DFT results

## α-cristobalite SiO2(101) with 4.9 single silanols per nm², reaction O-AlCl2* + H2 → O-AlHCl* + HCl (co-reactant's ligand exchange; following O-H* + AlCl3 → O-AlCl2* + HCl; the grafted Al is bonded to one O and one OH of the surface), 1.63 nm² cell
RPBE//r2SCAN+rVV10 results
remark: r2SCAN+rVV10 missed its lab check on barriers
activation energy Ea measured from the adsorbed state: 1.98 eV
transition-state energy relative to the separated reactants: 1.98 eV
backward activation energy from the adsorbed product complex: 0.74 eV